Calculated properties

At the r²SCAN level, CrMoP8 in No. 5 shows a ⟨dNN⟩ (Mo site, 6-fold coordination) of 2.413 angstrom. According to rev-vdW-DF2, Mo3TiTe8 in No. 12 has a ⟨dNN⟩ (Mo site, 6-fold coordination) of 2.765 angstrom. At the r2SCAN+rVV10 level, SnMoSSe3 in No. 6 shows a ⟨dNN⟩ (Mo site, 6-fold coordination) of 2.519 angstrom. According to rVV10, NbMo2Te6 in No. 12 has a ⟨dNN⟩ (Mo site, 6-fold coordination) of 2.809 angstrom. According to r2SCAN+rVV10, MoZrVTe6 in Cm has a ⟨dNN⟩ (Mo site, 6-fold coordination) of 2.798 angstrom. According to r2SCAN+rVV10, Mo2TiSe3Te3 in Cm has a ⟨dNN⟩ (Mo site, 6-fold coordination) of 2.646 angstrom.